Calculations on an O atom (bonded to 3 Ga; 2.56 Å from the defect) at an O vacancy (charge 0; the missing O was bonded to 3 Ga; nearest metals Ga at 1.7 Å, Ga at 1.7 Å, Ga at 2.1 Å, Ga at 3.1 Å and Ga at 3.2 Å) in a-Ga2O3 with HSE06 on r2SCAN geometries (remark: such values missed their lab check; a learned potential made the glass) yield an electric quadrupole coupling constant C_Q of the O-17 nucleus of 5.64 MHz.